Calculated properties

| Formula | System | Functional | Remark | Result |
|---|---|---|---|---|
| reaction Co(CH3N(CH3)CH2CHN(CH3)CH3)Cl* → CoCl* + CH3N(CH3)CH2CHN(CH3)CH3* on Co(0001) | - | harmonic transition-state theory on RPBE//rev-vdW-DF2 | an earlier saddle may be higher | 200 °C forward rate constant, log10(k/s⁻¹) 4.2; 300 °C forward rate constant, log10(k/s⁻¹) 5.8; 400 °C forward rate constant, log10(k/s⁻¹) 6.9 |
| Ni(CO)₄* → Ni(CO)₃* + CO* step on a mixed Al/Ni-terminated NiAl(110) slab carrying 4.3 co-adsorbed C₂H₅ per nm² | slab cell with a surface area of 0.94 nm² | harmonic transition-state theory on rev-vdW-DF2 | this method missed its lab check on clean surfaces' barriers; the layer rearranges into a higher form than its reference, and a lower one may exist; may be too fast, as any rise to the separated fragments isn't counted | 200 °C forward rate constant, log10(k/s⁻¹) 10.9; 300 °C forward rate constant, log10(k/s⁻¹) 11.2; 400 °C forward rate constant, log10(k/s⁻¹) 11.4 |
| dissociation of adsorbed HCHO to adsorbed HCO and H on Ir(111) with 3.1 preadsorbed acetylacetonate ligands per nm² | 1.61 nm² cell, acac: acetylacetonate | harmonic transition-state theory on rev-vdW-DF2 | this method missed its lab check on clean surfaces' barriers; the layer rearranges into a higher form than its reference, and a lower one may exist; the layer has a lower arrangement that the search missed; the search may have missed a lower arrangement of the layer; the saddle is mainly another motion than the bond's breaking | 200 °C forward rate constant, log10(k/s⁻¹) 12.1; 300 °C forward rate constant, log10(k/s⁻¹) 12.2; 400 °C forward rate constant, log10(k/s⁻¹) 12.3 |
| the reaction SiN(CH3)2* + H* → HN(CH3)2* + Si* on Ni/Si-terminated NiSi(010) (axes b < a < c) | - | harmonic transition-state theory on RPBE//rev-vdW-DF2 | the saddle is only one stage's, and another may be higher; DFT didn't follow the whole path | log10(k_f/s⁻¹) at 200 °C, per site at unit coverages -2.0; log10(k_f/s⁻¹) at 300 °C, per site at unit coverages 0.8; log10(k_f/s⁻¹) at 400 °C, per site at unit coverages 2.7; 300 °C reverse rate constant per site at unit coverages, log10(k/s⁻¹) 2.2 |
| the reaction H2O* → OH* + H* on Mo(321) precovered with 7.2 Cl per nm² | 1.11 nm² cell | harmonic transition-state theory on RPBE//rev-vdW-DF2 | - | 200 °C forward rate constant, log10(k/s⁻¹) 10.2; 300 °C forward rate constant, log10(k/s⁻¹) 10.6; 400 °C forward rate constant, log10(k/s⁻¹) 10.9; 300 °C reverse rate constant per site at unit coverages, log10(k/s⁻¹) 0.7 |
| the reaction Rh(hfac)(CO)2* → Rh(CO)2* + hfac* on Rh(211) precovered with 1.1 hfac per nm² | 1.78 nm² cell, hfac: hexafluoroacetylacetonate | harmonic transition-state theory on r2SCAN+rVV10//rev-vdW-DF2 | the same calculation in rev-vdW-DF2 missed its lab check on clean surfaces' barriers; DFT didn't follow the whole path; the slab's lower magnetic state isn't used; may be too fast, as any rise to the separated fragments isn't counted | 200 °C forward rate constant, log10(k/s⁻¹) -5.5; 300 °C forward rate constant, log10(k/s⁻¹) -2.1; 400 °C forward rate constant, log10(k/s⁻¹) 0.3; log10 of the reactive sticking probability at 300 °C, assuming no blocking by the layer 0.0 |
| cleavage of hydrogen from surface-bound CHC, with C2 and H both staying adsorbed, on Ni₂Al₃(10-11) terminated by aluminum | - | harmonic transition-state theory on r2SCAN+rVV10//rev-vdW-DF2 | the same calculation in rev-vdW-DF2 missed its lab check on barriers | 200 °C forward rate constant, log10(k/s⁻¹) 3.2; 300 °C forward rate constant, log10(k/s⁻¹) 4.9; 400 °C forward rate constant, log10(k/s⁻¹) 6.2; 300 °C reverse rate constant per site at unit coverages, log10(k/s⁻¹) 7.3 |
| reaction NiCl₂* → NiCl* + Cl* on Ni-terminated δ-Ni₂Si(100) (axes b < a < c) precovered with 5.7 I per nm² | slab cell with a surface area of 1.05 nm² | harmonic transition-state theory on RPBE//rev-vdW-DF2 | it may split as it lands; the barrier may be too low, as DFT didn't follow the whole path | 200 °C forward rate constant, log10(k/s⁻¹) 3.6; 300 °C forward rate constant, log10(k/s⁻¹) 5.1; 400 °C forward rate constant, log10(k/s⁻¹) 6.2 |
| reaction Al(acac)Cl2* → Al(acac)Cl* + Cl* on Al/Cu-terminated η2-CuAl(001) (axes b < c < a) | acac: acetylacetonate | harmonic transition-state theory on r2SCAN+rVV10//rev-vdW-DF2 | the same calculation in rev-vdW-DF2 missed its lab check on barriers; the saddle has no imaginary mode on a rigid slab | 200 °C forward rate constant, log10(k/s⁻¹) 11.6; 300 °C forward rate constant, log10(k/s⁻¹) 11.7; 400 °C forward rate constant, log10(k/s⁻¹) 11.8; 300 °C reverse rate constant per site at unit coverages, log10(k/s⁻¹) 9.0; log10 of the reaction probability per incident gas molecule at 300 °C 0.0 |
| AlH(CH₃)* → Al(CH₃)* + H* step on Al-terminated D0₂₃-ZrAl₃(110) | - | harmonic transition-state theory on r2SCAN+rVV10//rev-vdW-DF2 | the same calculation in rev-vdW-DF2 missed its lab check on barriers | 200 °C forward rate constant, log10(k/s⁻¹) 10.9; 300 °C forward rate constant, log10(k/s⁻¹) 11.4; 400 °C forward rate constant, log10(k/s⁻¹) 11.8; 300 °C reverse rate constant per site at unit coverages, log10(k/s⁻¹) 11.0 |
| cleavage of fluorine from surface-bound SiF₂I₂, with SiFI₂ and F both staying adsorbed, on Mo₅Si₃(110) terminated by silicon | - | harmonic transition-state theory on r2SCAN+rVV10//rev-vdW-DF2 | the same calculation in rev-vdW-DF2 missed its lab check on barriers; the path may rise further; only an estimate, as no saddle converged | 200 °C forward rate constant, log10(k/s⁻¹) 10.7; 300 °C forward rate constant, log10(k/s⁻¹) 11.0; 400 °C forward rate constant, log10(k/s⁻¹) 11.2; 300 °C reverse rate constant per site at unit coverages, log10(k/s⁻¹) 4.5; log10 of the reaction probability per incident gas molecule at 300 °C -1.2 |
| reaction NiCp(NO)* + O* → Ni(NO)* + cyclo[CH(O)CHCHCHCH]* on Ni(111) | - | harmonic transition-state theory on optB88-vdW//rev-vdW-DF2 | the same calculation in rev-vdW-DF2 missed its lab check on barriers; the barrier may be too low, as DFT didn't follow the whole path; only an estimate, as no saddle converged | log10(k_f/s⁻¹) at 200 °C, per site at unit coverages -9.0; log10(k_f/s⁻¹) at 300 °C, per site at unit coverages -5.2; log10(k_f/s⁻¹) at 400 °C, per site at unit coverages -2.4 |
| reaction HCOOH* → HCOO* + H* on Ru(0001) precovered with 1.3 COD per nm² | 1.59 nm² cell, cod: 1,5-cyclooctadiene | harmonic transition-state theory on optB88-vdW//rev-vdW-DF2 | the same calculation in rev-vdW-DF2 missed its lab check on clean surfaces' barriers | 200 °C forward rate constant, log10(k/s⁻¹) 12.2; 300 °C forward rate constant, log10(k/s⁻¹) 12.4; 400 °C forward rate constant, log10(k/s⁻¹) 12.5; 300 °C reverse rate constant per site at unit coverages, log10(k/s⁻¹) 2.4 |
| reaction SiH2I2* → SiHI2* + H* on Si-terminated CoSi2(111) precovered with 2.7 Me-amd per nm² | 1.49 nm² cell, Me-amd: N,N'-dimethylacetamidinate | harmonic transition-state theory on rev-vdW-DF2 | this method missed its lab check on clean surfaces' barriers; the layer has a lower arrangement that the search missed; the barrier may be too low, as DFT didn't follow the whole path | 200 °C forward rate constant, log10(k/s⁻¹) 8.1; 300 °C forward rate constant, log10(k/s⁻¹) 8.8; 400 °C forward rate constant, log10(k/s⁻¹) 9.4; log10 of the reactive sticking probability at 300 °C, assuming no blocking by the layer -1.7 |
| reaction Ti(CH3CH(CH3)O)4* + H* → Ti(CH3CH(CH3)O)3* + CH3CH(CH3)OH* on Si-terminated C54-TiSi2(111) precovered with 13.2 H per nm² | slab cell with a surface area of 1.82 nm² | harmonic transition-state theory on RPBE//rev-vdW-DF2 | the surface itself rearranges; the layer rearranges into a lower form than its reference; the layer has a lower arrangement that the search missed; the layer rearranges into a higher form than its reference, and a lower one may exist; the search may have missed a lower arrangement of the layer; may include a further rebuilding of the surface; the barrier may be too low, as DFT didn't follow the whole path; may be too fast, as any rise to the separated fragments isn't counted | log10(k_f/s⁻¹) at 200 °C, per site at unit coverages -5.4; log10(k_f/s⁻¹) at 300 °C, per site at unit coverages -2.1; log10(k_f/s⁻¹) at 400 °C, per site at unit coverages 0.2 |
| surface reaction SiH₂Cl₂_ad → SiHCl₂_ad + H_ad on Si-terminated NbSi₂(10-12) in the presence of 16.3 coadsorbed F per nm² | slab cell with a surface area of 1.53 nm² | harmonic transition-state theory on r2SCAN+rVV10//rev-vdW-DF2 | the same calculation in rev-vdW-DF2 missed its lab check on clean surfaces' barriers; the surface itself rearranges; the layer rearranges into a lower form than its reference; it may split as it lands; the layer has a lower arrangement that the search missed; counts from the reactant's rearranged layer; may include a further rebuilding of the surface; no saddle, and the path may rise further | 200 °C forward rate constant, log10(k/s⁻¹) -2.3; 300 °C forward rate constant, log10(k/s⁻¹) 0.4; 400 °C forward rate constant, log10(k/s⁻¹) 2.3 |
| elementary step SiH₃N(C(CH₃)(NCH(CH₃)₂))(CH(CH₃)₂)* → SiH₃* + iPr-AMD* over Cu(111) | iPr-amd: N,N'-diisopropylacetamidinate | harmonic transition-state theory on r2SCAN+rVV10//rev-vdW-DF2 | the same calculation in rev-vdW-DF2 missed its lab check on barriers; a lower, chelated state may have been missed | 200 °C forward rate constant, log10(k/s⁻¹) 7.5; 300 °C forward rate constant, log10(k/s⁻¹) 8.4; 400 °C forward rate constant, log10(k/s⁻¹) 9.0 |
| MoF₂* + H* -> MoF* + HF* on Mo/Si-terminated tetragonal MoSi₂ (110) | - | harmonic transition-state theory on r2SCAN+rVV10//rev-vdW-DF2 | the same calculation in rev-vdW-DF2 missed its lab check on barriers; the saddle is only one stage's, and another may be higher; DFT didn't follow the whole path | log10(k_f/s⁻¹) at 200 °C, per site at unit coverages -4.5; log10(k_f/s⁻¹) at 300 °C, per site at unit coverages -1.3; log10(k_f/s⁻¹) at 400 °C, per site at unit coverages 0.9; 300 °C reverse rate constant per site at unit coverages, log10(k/s⁻¹) 11.2 |
| reaction RhCl* → Rh* + Cl* on Si-terminated MnP-type RhSi(011) (axes b < a < c) precovered with 7.6 Cl per nm² | slab cell with a surface area of 1.58 nm² | harmonic transition-state theory on rev-vdW-DF2 | this method missed its lab check on clean surfaces' barriers; the surface itself rearranges; the layer rearranges into a higher form than its reference, and a lower one may exist; the barrier may be too high, as the path starts above the reactants' lowest state; no saddle, and the path may rise further; may be too fast, as any rise to the separated fragments isn't counted | 200 °C forward rate constant, log10(k/s⁻¹) -15.1; 300 °C forward rate constant, log10(k/s⁻¹) -10.3; 400 °C forward rate constant, log10(k/s⁻¹) -6.9 |
| reaction TiI4* → TiI3* + I* on Al-terminated γ-TiAl(110) precovered with 8.8 H per nm² | slab cell with a surface area of 1.37 nm² | harmonic transition-state theory on r2SCAN+rVV10//rev-vdW-DF2 | the same calculation in rev-vdW-DF2 missed its lab check on clean surfaces' barriers; the energy of spin polarization is rev-vdW-DF2's; the slab's lower magnetic state isn't used; may be too fast, as any rise to the separated fragments isn't counted; DFT didn't follow the whole path | 200 °C forward rate constant, log10(k/s⁻¹) 9.6; 300 °C forward rate constant, log10(k/s⁻¹) 10.1; 400 °C forward rate constant, log10(k/s⁻¹) 10.4; log10 of the reactive sticking probability at 300 °C, assuming no blocking by the layer 0.0 |
| reaction Pt(CH3)2(cod)* + H* → Pt(CH3)(cod)* + CH4* on Pt(111) | cod: 1,5-cyclooctadiene | harmonic transition-state theory on rev-vdW-DF2 | this method missed its lab check on barriers | log10(k_f/s⁻¹) at 200 °C, per site at unit coverages 4.4; log10(k_f/s⁻¹) at 300 °C, per site at unit coverages 6.0; log10(k_f/s⁻¹) at 400 °C, per site at unit coverages 7.1; 300 °C reverse rate constant per site at unit coverages, log10(k/s⁻¹) -0.3 |
| reaction Cu(acac)2* → Cu(CH₃C(O)CHC(CH₂)O)(acac)* + H* on Al-terminated θ-CuAl₂(001) precovered with 2.7 C₂H₅ per nm² | 1.83 nm² cell, acac: acetylacetonate | harmonic transition-state theory on r2SCAN+rVV10//rev-vdW-DF2 | the same calculation in rev-vdW-DF2 missed its lab check on clean surfaces' barriers; the surface itself rearranges; it may split as it lands; may be too fast, as any rise to the separated fragments isn't counted | 200 °C forward rate constant, log10(k/s⁻¹) 4.6; 300 °C forward rate constant, log10(k/s⁻¹) 6.1 |
| reaction PtF6* + H* → PtF5* + HF* on Si-terminated PtSi(011) (axes b < a < c) precovered with 2.5 H per nm² | slab cell with a surface area of 1.58 nm² | harmonic transition-state theory on rev-vdW-DF2 | this method missed its lab check on clean surfaces' barriers; it may split as it lands; a lower path, on which other bonds change too, may exist; the path may rise further; only an estimate, as no saddle converged; may be too fast, as any rise to the separated fragments isn't counted; further bonds break past the saddle | log10(k_f/s⁻¹) at 200 °C, per site at unit coverages 2.6; log10(k_f/s⁻¹) at 300 °C, per site at unit coverages 4.5; log10(k_f/s⁻¹) at 400 °C, per site at unit coverages 5.8 |
| reaction H2* + I* → HI* + H* on Al-terminated Al3Ta(110) precovered with 6.5 I per nm² | slab cell with a surface area of 1.4 nm² | harmonic transition-state theory on r2SCAN+rVV10//rev-vdW-DF2 | the same calculation in rev-vdW-DF2 missed its lab check on clean surfaces' barriers; the layer rearranges into a higher form than its reference, and a lower one may exist; an adsorbed state may be short-lived; the layer has a lower arrangement that the search missed; only an estimate, as no saddle converged | log10(k_f/s⁻¹) at 200 °C, per site at unit coverages -1.9; log10(k_f/s⁻¹) at 300 °C, per site at unit coverages 0.1; log10(k_f/s⁻¹) at 400 °C, per site at unit coverages 1.5 |
| reaction Ni(CH2CHCH2)(Cp)* → Ni(Cp)* + CH2CHCH2* on Si-terminated NiSi2(111) precovered with 7.8 Cl per nm² | slab cell with a surface area of 1.15 nm² | harmonic transition-state theory on RPBE//rev-vdW-DF2 | the surface itself rearranges; the layer rearranges into a higher form than its reference, and a lower one may exist; may be too fast, as any rise to the separated fragments isn't counted | 200 °C forward rate constant, log10(k/s⁻¹) -17.4; 300 °C forward rate constant, log10(k/s⁻¹) -12.2; 400 °C forward rate constant, log10(k/s⁻¹) -8.6; log10 of the reactive sticking probability at 300 °C, assuming no blocking by the layer -29.5 |
| the reaction Zr(cyclo[C(CH2)CHCHCHCH])(CH3O)(MeCp)(CH3)* → Zr(CH3O)(MeCp)(CH3)* + cyclo[C(CH2)CHCHCHCH]* on Si-terminated ZrSi2(021) (axes c < a < b) | - | harmonic transition-state theory on rev-vdW-DF2 | this method missed its lab check on barriers | 200 °C forward rate constant, log10(k/s⁻¹) -1.4; 300 °C forward rate constant, log10(k/s⁻¹) 1.1; 400 °C forward rate constant, log10(k/s⁻¹) 2.8; 300 °C reverse rate constant per site at unit coverages, log10(k/s⁻¹) -7.7 |
| reaction SiHCl₃* → SiCl₃* + H* on Co/Si-terminated CoSi(100) precovered with 1.9 (Cp) per nm² | slab cell with a surface area of 1.56 nm² | harmonic transition-state theory on optB88-vdW//rev-vdW-DF2 | the same calculation in rev-vdW-DF2 missed its lab check on clean surfaces' barriers; may be too fast, as any rise to the separated fragments isn't counted | 200 °C forward rate constant, log10(k/s⁻¹) 7.6; 300 °C forward rate constant, log10(k/s⁻¹) 8.5; 400 °C forward rate constant, log10(k/s⁻¹) 9.1 |